First-principles data

CuTi2O10P2 [P2_1/c] by r2SCAN+U => mean Bader basin volume (Cu) 9.2 Å³, mean Bader basin volume (Ti) 7.1 Å³, mean Bader basin volume (P) 2.7 Å³, mean Bader basin volume (O) 14.1 Å³
Pd2RbS3 [R-3m] by DFT-r2SCAN => mean Bader basin volume (Rb) 28.9 Å³, mean Bader basin volume (Pd) 17.5 Å³, mean Bader basin volume (S) 26.5 Å³